First-principles data

Q: What does SevenNet-l3i5 (machine-learned potential) give for Al6NbV [C2/m] (at 8 GPa)?
A: The cell volume per atom is 14.4 Å³/atom.